DFT results

compound & space group & theory & result \\
\hline
ZrTi2Pt4Sb4 & I-42m & r2SCAN & volume 22 Å3/atom \\
Mg$_2$RuZn$_6$ & No. 12 & r2SCAN & V$_{zz}$ at the Mg nucleus 1.73 ×10²¹ V/m²; Mg-site field-gradient asymmetry parameter 0.12; magnitude of the Mg quadrupole coupling constant 8.31 MHz; position of the highest-frequency peak in the magnesium NQR spectrum 2.48 MHz; V$_{zz}$ at the Ru nucleus -3.04 ×10²¹ V/m²; Ru-site field-gradient asymmetry parameter 0.32 \\
CsBaInCl$_6$ & No. 163 & r²SCAN+rVV10 & NN In–Cl separation 2.53 angstrom; NN Ba–Cl separation 3.07 angstrom; NN Cs–Cl separation 3.40 angstrom \\
LaMgPt$_4$ & No. 216 & r2SCAN & shear modulus of elasticity 56.0 GPa; Young's modulus 151 GPa; Poisson's ratio 0.35; crystallographic density D$_x$ 14 g/cm^3; bulk modulus B 163 GPa; universal anisotropy factor A$_U$ 0.10 \\
Ni$_3$As$_2$ & No. 72 & r2SCAN & density of states at the Fermi energy 0.45 per eV per atom \\
HfCoIn$_5$ & No. 123 & r2SCAN & V$_{zz}$ at the Hf nucleus -4.10 ×10²¹ V/m²; Hf-site field-gradient asymmetry parameter 0.00; magnitude of the Hf quadrupole coupling constant 334 MHz; position of the highest-frequency peak in the hafnium NQR spectrum 71.6 MHz; V$_{zz}$ at the Co nucleus 0.94 ×10²¹ V/m²; Co-site field-gradient asymmetry parameter 0.00 \\
RbKThCl$_6$ & No. 163 & HSE06 & calculated E$_{gap}$ 6.7 eV \\
Sr2PdGe3 & Fmmm & r2SCAN & ω$_p$ 3.03 eV; √⟨v_F²⟩ 4.94 ×10⁵ m/s; ρλ 28.0 ×10⁻¹⁶ Ω m²; plasma frequency along the direction where it is lowest 1.84 eV; Drude plasma energy (maximum over directions) 3.67 eV; ρλ product along the best axis 19.7 ×10⁻¹⁶ Ω m² \\